DFT results

Within ωB97M-V//ωB97X-D3(BJ), the gas-phase dissociative ionization e⁻ + Hdmamp → dmamp⁺ (rearranged) + H + 2 e⁻ (parent molecule: 1-dimethylamino-2-methyl-2-propanol, dmamp: 1-dimethylamino-2-methyl-2-propoxyl radical) is found to have a thermochemical threshold energy at 0 K of 9.10 eV.
Within ωB97M-V//ωB97X-D3(BJ), the gas-phase dissociative electron attachment e⁻ + InMe2(OH2) → InMe(OH2) + CH3⁻ (remark: not checked against measurements) is found to have a thermochemical threshold energy at 0 K of 1.13 eV.
the gas-phase dissociative electron attachment e⁻ + BCl(OiPr) → B(OiPr) + Cl⁻ was studied in r²SCAN-D4//ωB97X-D3(BJ) (remark: not checked against measurements), where its thermochemical threshold energy at 0 K equals -0.03 eV.
Within B2GP-PLYP-D3(BJ)//ωB97X-D3(BJ), the gas-phase dissociative ionization e⁻ + Ir(CO)2(NO) → Ir(CO)2⁺ + NO + 2 e⁻ (remark: not checked against measurements; a ground state's spin is unsure) is found to have a thermochemical threshold energy at 0 K of 10.81 eV.
the gas-phase DEA pathway from Mo(PF3)5 to the fragment anion PF3⁻ and its neutral counterpart Mo(PF3)4 was studied in PBE0-D3(BJ)//ωB97X-D3(BJ) (remark: not checked against measurements), where its thermochemical threshold energy at 0 K equals 1.95 eV.
the gas-phase ion-pair formation e⁻ + ZnMe(NCO) → ZnMe⁺ + NCO⁻ + e⁻ was studied in PBE0-D3(BJ)//ωB97X-D3(BJ) (remark: not checked against measurements), where its thermochemical threshold energy at 0 K equals 8.42 eV.
Within CCSD(T)//ωB97X-D3(BJ), the gas-phase dissociative ionization e⁻ + [LiH]2 → LiH⁺ (as loosely held pieces) + LiH + 2 e⁻ (remark: not checked against measurements) is found to have a thermochemical threshold energy at 0 K of 9.69 eV.
the gas-phase dissociative electron attachment e⁻ + InH(NMe2) → InH + NMe2⁻ was studied in ωB97M-V//ωB97X-D3(BJ) (remark: not checked against measurements), where its thermochemical threshold energy at 0 K equals 0.58 eV.
Within PBE0-D3(BJ)//ωB97X-D3(BJ), the gas-phase electron-impact dissociative ionization HfF3 + e⁻ → F⁺ + HfF2 + 2e⁻ (remark: not checked against measurements; the spin-orbit correction may lower a closed shell slightly too much) is found to have a thermochemical threshold energy at 0 K of 24.18 eV.
Within B2GP-PLYP-D3(BJ)//ωB97X-D3(BJ), the gas-phase electron-impact dissociative ionization IrI(CO) + e⁻ → I⁺ + Ir(CO) + 2e⁻ (remark: not checked against measurements; includes a large, rough spin-orbit shift; a ground state's spin is unsure) is found to have a thermochemical threshold energy at 0 K of 12.49 eV.
Within B2GP-PLYP-D3(BJ)//ωB97X-D3(BJ), the gas-phase ion-pair formation e⁻ + MgH(iPr) → MgH⁻ + iPr⁺ + e⁻ (remark: not checked against measurements) is found to have a thermochemical threshold energy at 0 K of 8.75 eV.
the gas-phase dissociative ionization e⁻ + Y(MeCp)3 → Y(MeCp)2 + MeCp⁺ + 2 e⁻ was studied in r²SCAN-D4//ωB97X-D3(BJ) (remark: not checked against measurements; a ground state's spin is unsure), where its thermochemical threshold energy at 0 K equals 11.62 eV.